formula  system  theory  remark  result
amorphous InGaZnO4 of low density (5.53 g/cm³)  O atom (bonded to 3 In; 3.28 Å from the defect) at interstitial H (charge +1; as a hydroxyl; nearest metals Zn at 2.5 Å, Zn at 2.5 Å, In at 2.8 Å, Zn at 3.4 Å and In at 3.5 Å)  LAK on r2SCAN geometries  such values missed their lab check; a learned potential made the glass  electric quadrupole coupling constant C_Q of the O-17 nucleus 3.36 MHz
amorphous indium gallium zinc oxide with an atomic ratio of In:Ga:Zn = 1:1:2  O atom (bonded to 1 In and 2 Zn; 2.82 Å from the defect) at an O vacancy holding one H (charge -1; as H on metal; the missing O was bonded to 1 In, 1 Ga and 2 Zn; nearest metals In at 1.7 Å, In at 2.1 Å, Zn at 2.2 Å, Ga at 2.7 Å and Zn at 3.2 Å)  HSE06 on r2SCAN geometries  such values missed their lab check; a learned potential made the glass; metals trap two of the electrons, and in HSE06 such forms are almost never as stable as charge +1; includes a lasting rearrangement of the glass  electric quadrupole coupling constant C_Q of the O-17 nucleus 4.33 MHz
amorphous indium gallium zinc oxide with an atomic ratio of In:Ga:Zn = 4:1:1  O atom (bonded to 3 In; to 3 In and 1 Ga without the defect; 2.72 Å from the defect) at an O vacancy holding one H (charge -1; as H on metal; the missing O was bonded to 2 In and 2 Ga; nearest metals Ga at 1.8 Å, Ga at 2.2 Å, In at 2.3 Å, In at 2.3 Å and Ga at 3.4 Å)  DFT-r2SCAN  such values missed their lab check; a learned potential made the glass; the structure isn't a minimum in HSE06; it may ionize in a larger cell; metals trap two of the electrons, and in HSE06 such forms are almost never as stable as charge +1; the sign means little, as η is near 1  electric quadrupole coupling constant C_Q of the O-17 nucleus 2.95 MHz; electric-field-gradient (EFG) asymmetry η 0.93
amorphous Ga-Zn oxide (Ga:Zn = 5:1)  O atom (bonded to 3 Ga at 1.87 to 2.00 Å), defect-free, quenched sample 2  HSE06 on r2SCAN geometries  such values missed their lab check; a learned potential made the glass  electric quadrupole coupling constant C_Q of the O-17 nucleus 5.77 MHz
amorphous In-Ga-Zn oxide (In:Ga:Zn = 2:2:1)  O atom (bonded to 2 In and 1 Ga at 1.81 to 2.45 Å), defect-free, quenched sample 6  r2SCAN with semicore states  such values missed their lab check; a learned potential made the glass  electric quadrupole coupling constant C_Q of the O-17 nucleus 4.53 MHz
amorphous In-Ga-O with In:Ga = 3:1  O atom (bonded to 3 In; 3.06 Å from the defect) at an O vacancy (charge 0; the missing O was bonded to 1 In and 2 Ga; nearest metals Ga at 1.6 Å, Ga at 1.9 Å, In at 2.0 Å, Ga at 3.2 Å and In at 3.2 Å)  DFT-r2SCAN  such values missed their lab check; a learned potential made the glass  electric quadrupole coupling constant C_Q of the O-17 nucleus 5.42 MHz; electric-field-gradient (EFG) asymmetry η 0.20
amorphous In-Zn-O with In:Zn = 1:1  O atom (bonded to 2 In and 2 Zn; 3.15 Å from the defect) at an O vacancy (charge +2; the missing O was bonded to 3 In and 1 Zn; nearest metals Zn at 2.1 Å, In at 2.4 Å, In at 2.6 Å, In at 2.7 Å and Zn at 2.8 Å)  DFT-r2SCAN  such values missed their lab check; a learned potential made the glass  electric quadrupole coupling constant C_Q of the O-17 nucleus -1.91 MHz; electric-field-gradient (EFG) asymmetry η 0.67
amorphous Ga-Zn-O with Ga:Zn = 1:5  O atom (bonded to 4 Zn; 3.73 Å from the defect) at interstitial H (charge -1; as H on metal; nearest metals Zn at 1.6 Å, Zn at 2.7 Å, Zn at 2.8 Å, Zn at 3.0 Å and Zn at 3.2 Å)  DFT-r2SCAN  such values missed their lab check; a learned potential made the glass; usually not the lowest form at this charge; includes a lasting rearrangement of the glass  electric quadrupole coupling constant C_Q of the O-17 nucleus 0.85 MHz; electric-field-gradient (EFG) asymmetry η 0.84
amorphous indium gallium zinc oxide with an atomic ratio of In:Ga:Zn = 3:1:1  O atom (bonded to 3 In and 1 Ga; 2.72 Å from the defect) at interstitial H (charge -1; as H on metal; nearest metals In at 1.8 Å, In at 2.2 Å, Ga at 2.9 Å, In at 3.0 Å and Zn at 3.7 Å)  LAK on r2SCAN geometries  such values missed their lab check; a learned potential made the glass; usually not the lowest form at this charge; includes a lasting rearrangement of the glass  electric quadrupole coupling constant C_Q of the O-17 nucleus 1.85 MHz
glassy In2O3  O atom (neighbours In at 2.09 Å (which has 5 O), In at 2.13 Å (6 O), In at 2.13 Å (5 O), In at 2.58 Å (6 O); 2.78 Å from the defect) at an O vacancy holding two H (charge 0; as two H on metals; the missing O was bonded to 4 In; nearest metals In at 2.0 Å, In at 2.2 Å, In at 2.3 Å, In at 2.6 Å and In at 3.7 Å)  LAK on r2SCAN geometries  such values missed their lab check; a learned potential made the glass; the sign means little, as η is near 1  electric quadrupole coupling constant C_Q of the O-17 nucleus 3.31 MHz; electric-field-gradient (EFG) asymmetry η 0.91
amorphous indium gallium zinc oxide with an atomic ratio of In:Ga:Zn = 4:2:3  O atom (bonded to 3 In; 3.31 Å from the defect) at interstitial H (charge -1; as H on metal; nearest metals Zn at 1.7 Å, Zn at 1.8 Å, In at 2.4 Å, In at 3.2 Å and Ga at 3.2 Å)  DFT-r2SCAN  such values missed their lab check; a learned potential made the glass; usually not the lowest form at this charge; includes a lasting rearrangement of the glass  electric quadrupole coupling constant C_Q of the O-17 nucleus 5.60 MHz; electric-field-gradient (EFG) asymmetry η 0.32
amorphous indium gallium zinc oxide with an atomic ratio of In:Ga:Zn = 2:1:1  O atom (bonded to 1 In, 1 Ga and 1 Zn at 1.84 to 2.05 Å), pristine, quenched model 3  r2SCAN with semicore states  such values missed their lab check; a learned potential made the glass  electric quadrupole coupling constant C_Q of the O-17 nucleus 4.46 MHz